According to HSE06 hybrid DFT, AlIn4Sb2P3 (Cm, monoclinic) (remark: doubtful: it includes the strain energy of another functional's geometry) has an energy of mixing from In4AlSb5 and In4AlP5 in the Imm2 structure of 36.21 meV/atom.